* amorphous SiO2 with 4.1 OH per nm², reaction [CHO2]* + Hf(NMe2)4 → NMe2* + [CHO2]Hf(NMe2)3 (Hf(NMe2)4 = tetrakis(dimethylamido)hafnium) at a full inhibitor layer of HCOOH (bound by HCOOH + OH* → CHO2* + H2O; 4.1 per nm²), less one molecule per cell,, 1.45 nm² cell: r²SCAN+rVV10 (remark: one patch of a glass that a learned potential made; the slab has a lower form) Bader charge of the reacting Si atom at the transition state 3.32 e, Bader charge of the reacting O atom at the transition state -1.42 e, Bader charge of the reacting Hf atom at the transition state 2.49 e, Bader charge of the reacting N atom at the transition state -1.22 e
* amorphous Si<sub>3</sub>N<sub>4</sub>, surface groups: 4.3 NH<sub>2</sub>/nm² + 4.3 NH/nm², reaction [C5H7O2]* + TiCl4 → Cl* + [C5H7O2]TiCl3 at a full inhibitor layer of acetylacetone (enol) (bound by Hacac + NH2* → C5H7O2* + NH3; 3.4 per nm²), less one molecule per cell,, 1.16 nm² cell: r²SCAN+rVV10 (remark: one patch of a glass that a learned potential made; the slab has a lower form) Bader charge of the reacting Si atom at the transition state 3.10 e, Bader charge of the reacting O atom at the transition state -1.29 e, Bader charge of the reacting Ti atom at the transition state 2.14 e, Bader charge of the reacting Cl atom at the transition state -0.64 e